DFT results

PET-OMat-S+D3(BJ) (machine-learned potential) predicts that a nanosheet of ScSbSe2Te (R3m) (thickness of 2 layers) has a cleavage energy of 0.51 J/m2.